{"compound": "CaF11In4Na15O9", "space_group": "R3m, #160", "method": "r²SCAN", "D_calc [g/cm3]": 4.03, "cohesive energy (E_coh) [eV/atom]": 4.07}
{"compound": "O8V6Zr", "space_group": "I-42m, #121", "method": "r2SCAN+U", "theoretical band-gap energy [eV]": 1.66}
{"compound": "Y2Te3", "space_group": "Immm", "method": "the learned potential PET-MAD, at its own relaxed structure and not DFT's", "V_0 (MLIP-relaxed structure) [Å³/atom]": 35.75, "formation energy from a machine learning potential at its own optimized geometries [eV/atom]": -1.688, "MLIP energy above competing phases (MLIP-relaxed structures) [meV/atom]": 31}
{"compound": "Cr4Si3", "space_group": "Cmcm", "method": "r²SCAN", "heat of formation [eV/atom]": -0.01}
{"compound": "Ga2Mn5Ni5", "space_group": "Amm2, #38", "method": "r²SCAN", "remark": "the magnetic order is undecided", "total magnetic moment per atom [μB/atom]": 0.36}
{"compound": "B6Be2O11", "space_group": "P-1, #2", "system": "compare: mixture", "method": "LDA", "DFT-LDA atomic volume [Å³/atom]": 6.94, "energy of formation ΔE_f (DFT-LDA) [eV/atom]": -2.817}
{"compound": "B6As", "space_group": "Pmna", "method": "diffusion Monte Carlo on cohesion (with LDA's fixed nodes, against r2SCAN+rVV10)", "DMC correction to E_coh [eV/atom]": -0.26}
{"compound": "Ba2Fe7GaMn2O16", "space_group": "Pc, #7", "method": "r2SCAN+U", "D_calc [g/cm3]": 5.15, "formation energy ΔE_cp relative to the most competing phases [meV/atom]": 53}
{"compound": "Sr2InAlO5", "space_group": "Pbcn", "method": "r²SCAN", "heat of formation [eV/atom]": -2.81}
{"compound": "Ag2InZn", "space_group": "Cmcm, #63", "method": "r2SCAN+rVV10", "total magnetic moment per atom [μB/atom]": 0.00}
{"compound": "triphosphorus pentanitride (P3N5)", "space_group": "P21/c, #14", "system": "(10-1) facet", "method": "r²SCAN", "valence band maximum below the vacuum level [eV]": 6.86}
{"compound": "Mn2O6ScY", "space_group": "P31m, #157", "method": "r²SCAN", "remark": "the magnetic order is undecided", "total magnetic moment per atom [μB/atom]": 0.27}
{"compound": "LiFeP2O7", "space_group": "P-1", "method": "r²SCAN", "modulus of rigidity (G) [GPa]": 42, "Young's modulus E [GPa]": 105}
{"compound": "CoI4O12", "space_group": "P21, #4", "method": "r2SCAN+U", "remark": "the magnetic order is undecided", "largest atomic magnetic moment [Bohr magnetons]": 0.43, "J_s [T]": 0.05, "energy gain of the FM state over the most stable alternative spin configuration [meV per magnetic atom]": 0.0}
{"compound": "LaMgSi2", "space_group": "Cmcm, #63", "method": "r²SCAN", "compression modulus [GPa]": 73}
{"compound": "Ge4Ni", "space_group": "Pmm2, #25", "method": "r²SCAN", "average volume per atom [Å³/atom]": 19.2}